First-principles data

When Ra2CrN3 [P-1, triclinic] is calculated with r2SCAN, the NN Cr–N separation is 1.71 angstrom and the NN Ra–N separation is 2.85 angstrom.